First-principles data

Crystal, Symmetry, System, Method, Remark, Result
HfZrCo2Zn, Imm2, -, PBEsol, doubtful: it relaxed to a cell whose proportions differ from the given one's by over 8%, theoretical E_gap 0.00 eV
rhombohedral Ti₃Hf₂C₂N₃, R3̄m, "neutral point defect Hᵢ, 40-atom supercell, elemental reference states", r2SCAN, -, formation enthalpy 1.64 eV
triclinic ordered In₀.₄Ga₀.₆P₀.₈Sb₀.₂, P1, "neutral point defect V_In (site 1 of 2), supercell size: 30 atoms", AM05, doubtful, net spin magnetic moment per cell 0.997 Bohr magnetons
trigonal Mg₃Y₃AuCu₂, P31m, "neutral point defect V_Cu, 27-atom supercell, elemental reference states", r²SCAN+D3(BJ), -, formation enthalpy 1.10 eV
orthorhombic Ag₂HgGeSe₂Te₂ (110), Fmm2, thickness t = 12.3 Å, PET-OMAD-S (machine-learned potential), "doubtful: the cells may differ in a second way, such as a distortion that only some of them made, so their differences needn't come from the stated change", surface formation energy 0.34 J/m²
strontium monogermanide, -, "(001)-oriented film, ca. 10 Å thick, outermost strontium exchanged for barium", PBEsol, -, mean density of states in a window of roughly ±0.2 eV centred on E_F 0.627 states/eV per atom
rhombohedral La₂Rh₃Zn, R3̄m, "neutral point defect V_Rh, 24-atom supercell, elemental reference states", PBEsol, -, formation enthalpy 1.89 eV
orthorhombic ordered In₀.₆Ga₀.₄As₀.₆Sb₀.₄, F222, -, PET-OMat-S (machine-learned potential), -, V/N 29.9 Å3/atom